Computed values

Task: estimate the PBEsol result for Sc at the Σ11 (332)[1-10] symmetric tilt grain boundary in bcc Mo (1.07 solute atoms per nm²) (remark: the same calculation in r2SCAN missed its lab check).
Answer: most negative segregation energy among the sites, from the most stable site in bulk Mo (negative = attractive) -0.48 eV